Task: estimate the GGA-PBEsol result for ZnWO4 (#13) (uniaxial [010] strain of -1%).
Answer: strain energy per atom 0.493 meV per atom and longitudinal stress in uniaxial tension (+) or compression (−) -1.459 GPa

Task: estimate the GGA-PBEsol result for MgZn4Se5 (#119) (under biaxial strain of -4.5% in the (001) plane).
Answer: strain energy per atom 23.10 meV per atom and average in-plane stress (σxx + σyy)/2 (tensile > 0) -3.734 GPa

Task: estimate the PET-OMat-S (machine-learned potential) result for ZnSe (Fm-3m) (+2% biaxial strain in the (001) plane).
Answer: strain energy per atom 5.806 meV per atom and average in-plane stress (σxx + σyy)/2 (tensile > 0) 2.293 GPa

Q: What does MEAM (force field) give for CsCl-type PdAl (under +2.25% shear between [110] and [001])?
A: The strain energy per atom is 1.380 meV per atom and the shear stress τ is 1.487 GPa.

Task: estimate the r2SCAN meta-GGA result for scheelite-type BaWO4 (I41/a) (+1% biaxial strain in the (001) plane).
Answer: strain energy per atom 1.123 meV per atom and average in-plane stress (σxx + σyy)/2 (tensile > 0) 1.054 GPa

Q: What does r2SCAN meta-GGA give for KInCl3 (#146) (under biaxial strain of +1% in the (0001) plane)?
A: The strain energy per atom is 0.464 meV per atom and the average in-plane stress (σxx + σyy)/2 (tensile > 0) is 0.226 GPa.

Task: estimate the r2SCAN meta-GGA result for BaB2GeO6 (#148) (uniaxial [0001] strain of -1.5%).
Answer: strain energy per atom 0.627 meV per atom and longitudinal stress in uniaxial tension (+) or compression (−) -1.131 GPa

Task: estimate the PET-OMat-S (machine-learned potential) result for YZrIr2Al (#119) (uniaxial [001] strain of -1.2%).
Answer: strain energy per atom 1.001 meV per atom and longitudinal stress in uniaxial tension (+) or compression (−) -1.345 GPa

Q: What does rev-vdW-DF2 give for 2H-SnS2 (P-3m1) (+2.4% uniaxial strain along [11-20], other dimensions held)?
A: The strain energy per atom is 4.504 meV per atom and the longitudinal stress in uniaxial tension (+) or compression (−) is 2.653 GPa.

Q: What does GGA-PBEsol give for SrMg2N2 (P-3m1) (+0.75% uniaxial strain along [1-100])?
A: The strain energy per atom is 0.357 meV per atom and the longitudinal stress in uniaxial tension (+) or compression (−) is 1.246 GPa.

Q: What does DFT-LDA give for AlP (P42/mnm) (+3% biaxial strain in the (100) plane, other dimensions held)?
A: The strain energy per atom is 22.08 meV per atom and the average in-plane stress (σxx + σyy)/2 (tensile > 0) is 5.322 GPa.

Task: estimate the rVV10 result for GeBi4Te7 (#164) (uniaxial [11-20] strain of -2.4%).
Answer: strain energy per atom 3.140 meV per atom and longitudinal stress in uniaxial tension (+) or compression (−) -1.212 GPa